Computed values

MACE-MPA-0 (machine-learned potential) gives ZrS₂ (zirconium disulfide) in I4₁/amd (remark: doubtful: it includes the strain energy of another functional's geometry) an energy per atom referenced to the Fm3̄m structure of -136.4 meV/atom.

r²SCAN predicts that Ba2 O6 Ti1 Zr1 in P4mm (remark: doubtful: it includes the strain energy of another functional's geometry) has an energy per atom referenced to the Fm3̄m structure of -1.04 meV/atom.

SevenNet-l3i5+D3(BJ) (machine-learned potential) gives anti-PbCl2-type rubidium sulfide an energy per atom referenced to the Fm3̄m structure of -4.76 meV/atom.

r²SCAN gives anticotunnite sodium sulphide (remark: doubtful: it includes the strain energy of another functional's geometry) an energy per atom referenced to the Fm3̄m structure of 33.81 meV/atom.

rigid-ion Morse (force field) gives Ba1 O6 Sr1 Zr2 in Amm2 (remark: doubtful) an energy per atom referenced to the Fm3̄m structure of -1.76 meV/atom.